Simulation summary

Y2NiCoO6 (P2_1/c, monoclinic), at 600 kelvin by r²SCAN+U → third-order anharmonic force in classically sampled thermal configurations as a percent of the harmonic force 21, percentage contribution of four-phonon processes to the scattering of heat-carrying phonons 8, tunnelling contribution as a percentage of thermal conductivity 19
OsSbTe (P2_1/c, monoclinic) by r²SCAN → maximum phonon frequency 249 cm^-1, highest zone-center longitudinal optical phonon frequency 249 cm^-1, arithmetic mean of the phonon frequencies 158 cm^-1, Debye characteristic temperature from the first moment of the phonon spectrum 303 K, maximum phonon gap 0 cm^-1, vibrational zero-point energy 29.4 meV per atom
double perovskite Gd2MgIrO6 by PBEsol+U → band center of the strongest IR absorption 441 cm^-1, intensity of the strongest IR band 1001 km/mol, total integrated IR intensity 8009 km/mol, highest polar longitudinal optical phonon frequency 651 cm^-1
InAlP2 (P-4m2, tetragonal), at 300 kelvin by r²SCAN → third-order anharmonic force in classically sampled thermal configurations as a percent of the harmonic force 16, percentage contribution of four-phonon processes to the scattering of heat-carrying phonons 8, tunnelling contribution as a percentage of thermal conductivity 0.00
KMnSb (P4/nmm, tetragonal) by r²SCAN+rVV10 → one-dimensional rms displacement of K atoms at 298 K 0.135 angstrom, one-dimensional rms displacement of Mn atoms at 298 K 0.113 angstrom, one-dimensional rms displacement of Sb atoms at 298 K 0.107 angstrom
Mg2TaVO6 (R3, rhombohedral), at 300 kelvin by r²SCAN+U → grain-interior phonon thermal conductivity parallel to a at 100 nm grain size 4.2 W/mK, phonon thermal conductivity in the b direction inside one 100 nm grain 4.2 W/mK, lattice thermal conductivity along the c axis within a single 100 nm grain 3.8 W/mK
SrCrF4 (I4/mcm, tetragonal), at 300 kelvin by r²SCAN+U → cutoff frequency for 50% of the phonon heat transport 50 cm^-1, cutoff frequency for 90% of the phonon heat transport 155 cm^-1
Cu2MgSiTeSe3 (Cm, monoclinic), at 300 kelvin by r²SCAN → grain-interior phonon thermal conductivity parallel to a at 100 nm grain size 2.0 W/mK, phonon thermal conductivity in the b direction inside one 100 nm grain 2.4 W/mK, lattice thermal conductivity along the c axis within a single 100 nm grain 1.8 W/mK
BaZnO2 (P3_121, trigonal), at 300 kelvin by r²SCAN → third-order anharmonic force in classically sampled thermal configurations as a percent of the harmonic force 21, percentage contribution of four-phonon processes to the scattering of heat-carrying phonons 10, tunnelling contribution as a percentage of thermal conductivity 9
C15b Laves phase MgCu4Sn by PBEsol + SOC → phonon energy ħω below which 50% of the resistivity ρ(77 K) arises 11 meV
HfSn(PO4)2 (C2/m) by HSE → ε_∞ 3.25, refractive index (RI) 1.80, birefringence magnitude 0.075, normal-incidence reflectivity from ε_∞ 0.082, electronic polarizability α_e 17.1 Å³ per formula unit
Li2MoO3(TeO3) (P21/c) by r²SCAN → one-dimensional rms displacement of Li atoms at 0 K 0.089 angstrom, one-dimensional rms displacement of Mo atoms at 0 K 0.035 angstrom, one-dimensional rms displacement of Te atoms at 0 K 0.034 angstrom, one-dimensional rms displacement of O atoms at 0 K 0.061 angstrom
Ag2Zn3F8 (C2/m), electrons by r²SCAN + SOC → Seebeck coefficient at 900 K and a carrier concentration of 1e+18 cm⁻³ -547 μV/K, Seebeck coefficient at 900 K and a carrier concentration of 1e+19 cm⁻³ -350 μV/K, Seebeck coefficient at 900 K and a carrier concentration of 1e+20 cm⁻³ -166 μV/K
FeSi4P4 (P1, triclinic), mobile holes (h⁺) by HSE06 + SOC → Seebeck coefficient at 300 K and a carrier concentration of 1e+18 cm⁻³ 467 μV/K, Seebeck coefficient at 300 K and a carrier concentration of 1e+19 cm⁻³ 277 μV/K, Seebeck coefficient at 300 K and a carrier concentration of 1e+20 cm⁻³ 129 μV/K, Seebeck coefficient at 300 K and a carrier concentration of 1e+21 cm⁻³ 62 μV/K
Ag2In2Te3Se (C2, monoclinic) by HSE06 + SOC → 600 K intrinsic carrier concentration 4e+15 per cm³, 900 K intrinsic carrier concentration 1.1e+17 per cm³
CaCTeO5 (Pbca), at 300 K by r²SCAN → median mean free path of heat carriers 21 nm, median group velocity of heat-carrying phonons 2.6 km/s, median lifetime of heat-carrying phonons 6.9 ps